Calculated properties

Q: What does r2SCAN meta-GGA give for Nb3Cu3C (space group Fd-3m, cubic)?
A: The occupation n_4d per Nb atom is 4.2, the Nb 4d-band center vs. E_F (occupied states) is -2.58 eV, the occupation n_3d per Cu atom is 9.7, the Cu 3d-band center vs. E_F (occupied states) is -3.08 eV, the occupation n_2p per C atom is 3.2 and the C 2p-band center vs. E_F (occupied states) is -4.40 eV.

Task: estimate the r2SCAN+rVV10 result for Pu2OBr8 (space group Immm, orthorhombic).
Answer: occupation n_6d per Pu atom 1.8, band center ε_6d − E_VBM of occupied Pu states -2.47 eV, occupation n_5f per Pu atom 4.9, band center ε_5f − E_VBM of occupied Pu states -1.42 eV, occupation n_2p per O atom 4.4 and band center ε_2p − E_VBM of occupied O states -3.58 eV

Task: estimate the r2SCAN meta-GGA result for La6GeSi2 (space group Immm, orthorhombic).
Answer: occupation n_4p per Ge atom 2.9, Ge 4p-band center vs. E_F (occupied states) -1.77 eV, occupation n_3p per Si atom 2.8 and Si 3p-band center vs. E_F (occupied states) -2.17 eV

Q: What does r2SCAN meta-GGA give for SrGaGe (space group P3m1)?
A: The occupation n_4p per Ge atom is 3.3 and the Ge 4p-band center vs. E_F (occupied states) is -3.01 eV.

Q: What does r2SCAN meta-GGA give for Mg5Au4Bi (space group P4/mmm, tetragonal)?
A: The occupation n_5d per Au atom is 9.8, the Au 5d-band center vs. E_F (occupied states) is -5.10 eV, the occupation n_6s per Bi atom is 1.9, the Bi 6s-band center vs. E_F (occupied states) is -11.13 eV, the occupation n_6p per Bi atom is 3.8 and the Bi 6p-band center vs. E_F (occupied states) is -3.10 eV.

Task: estimate the r2SCAN+rVV10 result for rocksalt EuTe.
Answer: occupation n_5d per Eu atom 1.4, occupation n_4f per Eu atom 6.9, Eu 4f-band center vs. E_F (occupied states) -0.30 eV, occupation n_5s per Te atom 1.6, Te 5s-band center vs. E_F (occupied states) -11.62 eV and occupation n_5p per Te atom 4.5

Task: estimate the r2SCAN meta-GGA result for NbCrB (space group Pnma, orthorhombic).
Answer: occupation n_4d per Nb atom 4.1, Nb 4d-band center vs. E_F (occupied states) -2.87 eV, occupation n_3d per Cr atom 5.1, Cr 3d-band center vs. E_F (occupied states) -2.36 eV, occupation n_2p per B atom 2.6 and B 2p-band center vs. E_F (occupied states) -3.36 eV

Task: estimate the r2SCAN meta-GGA result for Sc5Ir4In (space group P4/mmm).
Answer: occupation n_5p per In atom 2.5 and In 5p-band center vs. E_F (occupied states) -2.55 eV

Task: estimate the r2SCAN meta-GGA result for Sc4P3 (space group R-3m).
Answer: occupation n_3d per Sc atom 1.8, Sc 3d-band center vs. E_F (occupied states) -2.49 eV, occupation n_3p per P atom 4.1 and P 3p-band center vs. E_F (occupied states) -3.22 eV

Task: estimate the r2SCAN meta-GGA result for Ba2La2Mg2TiWO12 (space group P-3m1, trigonal).
Answer: occupation n_3d per Ti atom 1.9, band center ε_3d − E_VBM of occupied Ti states -3.05 eV, occupation n_5d per W atom 3.1, band center ε_5d − E_VBM of occupied W states -4.49 eV, occupation n_2p per O atom 5.1 and band center ε_2p − E_VBM of occupied O states -2.19 eV

Task: estimate the r2SCAN meta-GGA result for AgCrIrO6 (space group P-31c, trigonal).
Answer: occupation n_4d per Ag atom 9.5, Ag 4d-band center vs. E_F (occupied states) -2.88 eV, occupation n_3d per Cr atom 4.0, Cr 3d-band center vs. E_F (occupied states) -3.33 eV, occupation n_5d per Ir atom 6.2 and Ir 5d-band center vs. E_F (occupied states) -5.00 eV

Task: estimate the r2SCAN meta-GGA result for LiWPt6 (space group P4/mmm, tetragonal).
Answer: occupation n_5d per W atom 4.8, W 5d-band center vs. E_F (occupied states) -4.13 eV, occupation n_5d per Pt atom 8.9 and Pt 5d-band center vs. E_F (occupied states) -3.77 eV